Crystal	Space group	System	Method	Remark	Result
monoclinic C4HfSc2Ta	P2/m	neutral Sc on the Hf site, pure-element reservoirs, 32-atom supercell	AM05	doubtful: it includes the strain energy of another functional's geometry	formation energy 1.55 eV
monoclinic ScSe2Y	Cm	-	HSE06 hybrid DFT	-	density of states N(E) averaged over approximately EF ± 0.4 eV 0.288 states/eV per atom